First-principles data

We ran DFT-r2SCAN on Ti at the (11-21)[1-100] symmetric tilt grain boundary in hcp Ru (substituting on the most compressed Ru site, one solute atom per 0.84 nm²) (remark: this method missed its lab check) and found that its segregation energy from a substitutional site in bulk Ru (negative if bound) is -0.13 eV.